Simulation summary

compound	space group	system	theory	remark	result	expt.
Sr₂RhCuO₆	-	(100)-cut slab, about 10 Å thick, with N for the outermost O	HSE06	-	largest single-site spin moment (m_max) 1.349 μ_B	-
CdI2-type hafnium disulfide	-	substitutional zinc impurity at the hafnium site (ZnHf), 1 in 9	r2SCAN+D3(BJ)	-	substitutional energy 6.26 eV	-
VW₂Si₆(110) slab	#139	9.0 Å film	PBEsol	-	work function φ 4.38 eV	-
Ti₂Cr₂C₃N	#166	neutral missing titanium atom (VTi), 32-atom cell, from the pure elements	SevenNet-l3i5 (machine-learned potential)	-	energy of formation 4.55 eV	-
W₃MoSSe₇	#6	neutral missing selenium atom (VSe) (site 4 of 7), 24-atom cell, from the pure elements	rVV10	-	energy of formation 2.97 eV	-
V₇W₂Mo₂(001) slab	#12	17.1 Å film	PBEsol	-	work function φ 4.20 eV	-
La8SnBi3Te4	R-3m	neutral Te vacancy (site 2 of 2), 32-atom cell	r2SCAN+rVV10	-	electronic density of states near the Fermi level (within about 0.4 eV) 0.472 states/eV per atom	-
NbGe	-	(001)-cut slab, about 10 Å thick, with Mn for the outermost Nb	PBEsol	-	magnetization M 0.37 μ_B/atom	-
L12 TiPt₃	#221	substitutional chromium impurity at the titanium site (CrTi), 1 in 8	PBEsol	doubtful	substitutional energy 2.33 eV	-
Ta2MoPd	P4/mmm	(110) surface, 9.1 Å film	HSEsol	doubtful: it includes the strain energy of another functional's geometry	surface energy per unit area 2.53 J/m2	-
Pt6Ni5P	Immm	-	r2SCAN+rVV10	-	electronic density of states near the Fermi level (within about 0.4 eV) 0.947 states/eV per atom; spin polarization ratio near the Fermi energy -61.86 %; largest single-site spin moment (m_max) 0.941 μ_B	-
FeCo₄Ni₃	#6	-	PBEsol	-	electronic density of states near the Fermi level (within about 0.4 eV) 1.133 states/eV per atom; spin polarization ratio near the Fermi energy -58.29 %; largest single-site spin moment (m_max) 2.461 μ_B	-
Mo₂Ir₃Co₃	#38	-	SOGGA	-	calculated energy gap 0.00 eV	-
distrontium cerate (Sr₂CeO₄)	#55	substitutional lead impurity at the strontium site (PbSr), 1 in 8	PBEsol	-	calculated maximum bandgap in the neighbourhood of the Fermi energy 2.034 eV; calculated ε(lowest unoccupied) − ε(highest occupied) 2.034 eV	-
YGe₂TaO₈	#119	neutral missing germanium atom (VGe) (site 2 of 2), 36-atom cell, from the pure elements	MACE-MPA-0 (machine-learned potential)	-	energy of formation 7.06 eV	-
Co₂NiAl₃	#123	neutral nitrogen interstitial (Nᵢ), 24-atom cell	PBEsol	-	electronic density of states near the Fermi level (within about 0.4 eV) 0.464 states/eV per atom	-
MgHfSn₂(10-10) slab	#166	8.6 Å film	AM05	doubtful: it includes the strain energy of another functional's geometry	surface energy per unit area 1.03 J/m2	-
fluorite protactinium dioxide(110) slab	-	5.7 Å film	HISS	doubtful: it includes the strain energy of another functional's geometry	surface energy per unit area 1.46 J/m2	-
CaSb(10-10) slab	#194	12.3 Å film	r2SCAN+SOC	doubtful	work function φ 3.10 eV	-
Au₁₃Cu₂	#2	-	EAM (force field)	-	bulk modulus B_0 184 GPa	-
ilmenite-type zinc metatitanate	#148	-	PBEsol+DMFT	-	maximum long-time d-shell magnetic moment in the paramagnetic phase 0.000 μ_B; largest equal-time local magnetic moment of any d shell 1.173 μ_B	-
AgZnPO4	I-4	-	r2SCAN+rVV10	doubtful	directionally averaged hole effective mass (harmonic mean) 4.221 m₀	-
MgFeCr₃AlO₈	#160	-	r2SCAN	not the ground state; doubtful: the run may have ended in a false, metastable or unconverged electronic or spin state	electronic density of states near the Fermi level (within about 0.4 eV) 0.196 states/eV per atom; spin polarization ratio near the Fermi energy -99.98 %; largest single-site spin moment (m_max) 3.436 μ_B	-
chromium monoboride (CrB)	#63	(100)-oriented surface, 8.7 Å film	optB86b-vdW	-	work function φ 4.77 eV	CrB (Cmcm): work function = 3.03 eV (298 K)
Rb₂CuVS₄(010) slab	#70	13.2 Å film	HSE06	-	electron affinity 3.08 eV	-
BaSrAl4	F-43m	K substituting for Sr, 1 in 4	HSE06	-	substitutional energy 1.33 eV	-
YPd4P2	C2/m	Ag substituting for Pd (site 2 of 2), 1 in 16	r2SCAN-L	-	electronic density of states near the Fermi level (within about 0.4 eV) 0.396 states/eV per atom	-
Cs3F2Cl	P-3m1	(10-10) surface, 15.2 Å film	HSE06	-	calculated energy gap 5.37 eV	-
CaY₆Se₈	#225	-	PBEsol	-	electronic density of states near the Fermi level (within about 0.4 eV) 0.271 states/eV per atom; G_VRH 43.09 GPa; Young's modulus (Voigt–Reuss–Hill average) 108.1 GPa; second-order elastic constant C11 182.6 GPa; second-order elastic constant C12 18.72 GPa; second-order elastic constant C44 27.18 GPa	-
Rb₂KRhCl₆	#164	neutral missing chlorine atom (VCl), 30-atom cell, from the pure elements	r2SCAN	-	energy of formation 2.44 eV	-
Ag₄In	#166	-	LDA	doubtful: it includes the strain energy of another functional's geometry	E_f 0.06 eV atom⁻¹	-
ilmenite-type MgGeO3	R-3	Mo substituting for Mg, 1 in 8	r2SCAN	-	unit-cell edge length a 4.968 Å; c-axis lattice parameter 13.88 Å; mean dopant–neighbour distance over the 6 closest atoms 2.146 Å; relative change in mean atomic volume 2.006 %	-